Computed values

- third transition state in the aqueous cleavage of the Si-B bond of SiF3-BH3⁻ (a cluster model of boron-doped silicon) by OH⁻, 3 further explicit waters, etchant at 1 mol/L, associative path; at this point: H transfer: B3LYP-D4/C-PCM (remark: continuum solvation is poor at so high a charge) Si-B distance (bond to the leaving group) 2.231 Å, magnitude of the imaginary frequency 529 cm-1
- third transition state in the aqueous cleavage of the Si-B bond of SiF3-BH3⁻ (a cluster model of boron-doped silicon) by water, 3 further explicit waters, in pure water, associative path; at this point: Si-B breaks: B3LYP-D4/C-PCM Si-B distance (bond to the leaving group) 2.498 Å, magnitude of the imaginary frequency 122 cm-1